crystal & symmetry & system & theory & remark & result & measured \\
\hline
K$_2$BC$_3$F & Pmm2, No. 25 & - & DFT-HSE06 & - & formation energy -0.8 eV per atom & - \\
TiNiK$_2$O$_4$ & Pca2$_1$, No. 29 & - & r2SCAN+U & - & density 3.27 g/cm³; energy above competing phases 92 meV/atom & - \\
MgCu2Zn & Fm-3m & - & DFT-r2SCAN & - & volume 14 Å³ per atom & - \\
ordered Hf$_{0.875}$Zr$_{0.125}$O$_2$ & P$\bar{1}$, No. 2 & ($\bar{3}$ 1 1) surface plane & DFT-r2SCAN & - & surface energy 1.4 J/m² & - \\
Tc$_7$H & R$\bar{3}$, No. 148 & - & DFT-r2SCAN & - & net magnetic moment 0.0 μB per atom & - \\
InBa$_{11}$Sb$_2$As$_7$ & Iba2, No. 45 & - & r2SCAN+rVV10 & - & volume 35 Å³ per atom & - \\
Bi3Ni2Sb3O14 & C2 & - & r2SCAN+U & - & formation energy -1.5 eV per atom & - \\
WAlLaO$_6$ & P312, No. 149 & temperature: 300 & Boltzmann equation in PET-MAD, on a structure that the potential relaxed and DFT didn't & - & share of the lattice thermal conductivity that is tunnelling between modes at 300 K by the Boltzmann equation in a learned potential 10.76 %; share of the heat-carrying phonons' scattering that is by four-phonon collisions at 300 K by the Boltzmann equation in a learned potential 4.4 %; free path beyond which half of the heat is carried at 300 K by the Boltzmann equation in a learned potential 8.0 nm; lattice thermal conductivity along a at 300 K by the Boltzmann equation in a learned potential 3.06 W/(m K); lattice thermal conductivity along b at 300 K by the Boltzmann equation in a learned potential 3.06 W/(m K); lattice thermal conductivity along c at 300 K by the Boltzmann equation in a learned potential 3.24 W/(m K) & - \\
PdPt4S5 & P42/mmc & - & DFT-r2SCAN & - & volume 19 Å³ per atom & - \\
Zn$_3$As$_2$ & P$\bar{1}$, No. 2 & - & DFT-r2SCAN & - & shear modulus 31 GPa; Young's modulus 80 GPa & Zn3As2 (phase not stated): Young's modulus = 54 GPa (polycrystal, ultrasonic wave velocities) \\
TiCrO$_2$N & Cc, No. 9 & temperature: 300 & DFT-r2SCAN & without scattering by spins & lattice thermal conductivity in its best direction at 300 K by the Boltzmann equation in r2SCAN 20.37 W/(m K); mean lattice thermal conductivity with one isotope of each element at 300 K by the Boltzmann equation in r2SCAN 19.51 W/(m K); lattice thermal conductivity along a at 300 K by the Boltzmann equation in r2SCAN 19.53 W/(m K); lattice thermal conductivity along b at 300 K by the Boltzmann equation in r2SCAN 18.66 W/(m K); lattice thermal conductivity along c at 300 K by the Boltzmann equation in r2SCAN 19.13 W/(m K) & - \\
Cd3MnO4 & I4/mmm & - & r2SCAN+U & - & formation energy -1.5 eV per atom & - \\
NiMg$_2$O$_3$ & C2/m, No. 12 & - & r2SCAN+U & - & formation energy -2.4 eV per atom & - \\
ordered Ta$_{0.5}$Nb$_{0.5}$Ni$_4$ & P4/m, No. 83 & (0 0 1) surface plane, spin polarization neglected & DFT-r2SCAN & - & surface energy 2.6 J/m² & - \\
YSb$_3$Se$_6$ & P2$_1$/c, No. 14 & gap: HSE06, wavelength: 1310, height: 262 & MPB, on r2SCAN with the gap of HSE06 & - & least pitch of two waveguides at 1310 nm 880 nm & - \\
Sn$_4$Zn$_4$K$_7$Cs$_3$Te$_{17}$ & R3m, No. 160 & temperature: 300 & Boltzmann equation in PET-MAD, on a structure that the potential relaxed and DFT didn't & - & mean lattice thermal conductivity at 300 K by the Boltzmann equation in a learned potential 0.24 W/(m K); lattice thermal conductivity in its best direction at 300 K by the Boltzmann equation in a learned potential 0.25 W/(m K); lattice thermal conductivity in its worst direction at 300 K by the Boltzmann equation in a learned potential 0.24 W/(m K); ratio of the best direction's lattice thermal conductivity to the worst's at 300 K by the Boltzmann equation in a learned potential 1.06; mean lattice thermal conductivity with one isotope of each element at 300 K by the Boltzmann equation in a learned potential 0.24 W/(m K); mean width of the phonons, as a share of their frequency, at 300 K by the Boltzmann equation in a learned potential 6.20 % & - \\